Calculations on a neutral O vacancy in Pb4ZrTi3O12 (I4mm) (site 8d at 0.25 0 0.82, O-rich) with r²SCAN yield a formation enthalpy of 5.13 eV.
With r²SCAN, we obtain for a neutral Tb vacancy in Tb2BiO2 (I4/mmm) (Tb-rich) a formation enthalpy of 7.20 eV.
With r²SCAN+rVV10, we obtain for a neutral Cl vacancy defect in rhombohedral Nb₆LuCl₁₈ (R-3) (at (0.03, 0.25, 0.94), Wyckoff 18f, μ_Cl at the Cl-rich limit) a formation enthalpy of 3.21 eV.
Calculations on a neutral O vacancy defect in β-copper niobate (8d (0.08, 0.09, 0.84), O-rich chemical potentials) with r²SCAN yield a formation enthalpy of 3.33 eV.
With r²SCAN, we obtain for a neutral Mg vacancy defect in trirutile magnesium tantalate (Mg-rich growth conditions) a formation enthalpy of 9.22 eV.
With r²SCAN, we obtain for a neutral Ca vacancy defect in tetragonal Al₄Ca (I4/mmm) (Ca-rich growth conditions) a formation enthalpy of 2.28 eV.
Calculations on a neutral P vacancy defect in tetragonal AlFeCa₂PO₃ (P4/nmm) (P-rich growth conditions) with r²SCAN yield a formation enthalpy of 3.49 eV.
With r²SCAN, we obtain for a neutral Al vacancy defect in hexagonal AlNiLa₃S₇ (P6₃) (Al-rich growth conditions) a formation enthalpy of 6.12 eV.
With r²SCAN, we obtain for a neutral Zn vacancy defect in trigonal zinc hexafluorosilicate (P-31c) (Zn-rich growth conditions) a formation enthalpy of 10.33 eV.
With r²SCAN, we obtain for a neutral Cu vacancy in Ni3Cu (Pm-3m) (Cu-rich) a formation enthalpy of 1.59 eV.
With r²SCAN+U, we obtain for a neutral O vacancy defect in orthorhombic V₂SiO₄ (Pnma) (4c site (0.05, 0.25, 0.71), under O-rich conditions) a formation enthalpy of 5.92 eV.
With r²SCAN+rVV10, we obtain for a neutral Ge vacancy defect in orthorhombic germanium diarsenide (Pbam) (4g position, fractional coordinates 0.08, 0.14, 0, Ge-rich chemical potential) (remark: ends as As on Ge's site beside a vacancy of As) a formation enthalpy of 1.57 eV.
With r²SCAN, we obtain for a neutral C vacancy in Ti3SnC (Cmcm) (C-rich) a formation enthalpy of 3.26 eV.
With r²SCAN, we obtain for a neutral Pd vacancy defect in monoclinic Ga₃Pd₇ (C2/m) (Pd-rich chemical potentials, position 4i, (x, y, z) = (0.21, 0, 0.64)) a formation enthalpy of 1.29 eV.
With r²SCAN, we obtain for a neutral O vacancy in wolframite-type InVO4 (P2/c) (site 4g at 0.29 0.4 0.04, O-rich) a formation enthalpy of 3.49 eV.
Calculations on a neutral Pd vacancy in Pd2TiIn (Fm-3m) (Pd-rich) with r²SCAN yield a formation enthalpy of 1.43 eV.
With r²SCAN, we obtain for a neutral Y vacancy defect in monoclinic Ga₄Au₇Y₃ (C2/m) (Wyckoff 2a, (x, y, z) = (0, 0, 0), Y-rich chemical potentials) a formation enthalpy of 2.88 eV.
Calculations on a neutral O vacancy defect in orthorhombic calcium ferrate(IV) (Pnma) (8d (0.21, 0.54, 0.71), O-rich chemical potentials) with r²SCAN+U yield a formation enthalpy of 1.02 eV.
With r²SCAN+U, we obtain for a neutral O vacancy in CaLaFeVO6 (Pc) (site 2a at 0.06 0.03 0.29, O-rich) a formation enthalpy of 4.18 eV.
With r²SCAN+rVV10, we obtain for a neutral Ag vacancy defect in tetragonal SnHgAg₂S₄ (I-42m) (Ag-rich growth conditions) a formation enthalpy of 0.75 eV.
Calculations on a neutral P vacancy defect in cubic ordered In₀.₈₇₅Ga₀.₁₂₅P (F-43m) (in the phosphorus-rich limit, 16e position at fractional coordinates 0.88, 0.88, 0.88) with r²SCAN+rVV10 yield a formation enthalpy of 2.91 eV.
With r²SCAN, we obtain for a neutral Ge vacancy in La3Ni4Ge4 (Immm) (site 4j at 0.5 0 0.2, Ge-rich) a formation enthalpy of 2.58 eV.
Calculations on a neutral Zn vacancy defect in tetragonal ordered Mg₀.₅Zn₀.₅SiAs₂ (I-4) (Zn-rich growth conditions) with r²SCAN yield a formation enthalpy of 2.78 eV.
With r²SCAN+rVV10, we obtain for a neutral Te vacancy defect in monoclinic tantalum ditelluride (C2/m) (Te-rich chemical potentials, position 4i, (x, y, z) = (0.29, 0, 0.38)) a formation enthalpy of 2.34 eV.
With r²SCAN, we obtain for a neutral N vacancy defect in orthorhombic ordered MgSn₀.₅Ge₀.₅N₂ (Pmn2₁) (4b site (0.23, 0.82, 0.11), under N-rich conditions) a formation enthalpy of 2.63 eV.
Calculations on a neutral O vacancy defect in beta-bismuth oxide (oxygen-rich environment, lattice site 4d at (x, y, z) = (0, 0.5, 0.4)) with r²SCAN yield a formation enthalpy of 3.15 eV.
With r²SCAN, we obtain for a neutral O vacancy in A-type Y2O3 (P-3m1) (site 1a at 0 0 0, O-rich) a formation enthalpy of 6.64 eV.
With r²SCAN+rVV10, we obtain for a neutral vanadium vacancy defect in monoclinic vanadium oxytrifluoride (P2₁/c) (V-rich growth conditions) a formation enthalpy of 14.86 eV.
Calculations on a neutral O vacancy defect in orthorhombic zinc tantalate (8d (0.22, 0.46, 0.57), O-rich chemical potentials) with r²SCAN yield a formation enthalpy of 5.36 eV.
With r²SCAN, we obtain for a neutral Si vacancy defect in tetragonal dihafnium silicide (I4/mcm) (Si-rich growth conditions) a formation enthalpy of 3.77 eV.
With r²SCAN, we obtain for a neutral Ga vacancy in Mn4GaAl (P-1) (Ga-rich) a formation enthalpy of 1.83 eV.
With r²SCAN, we obtain for a neutral V vacancy in NbVO5 (Pnma) (V-rich) a formation enthalpy of 11.81 eV.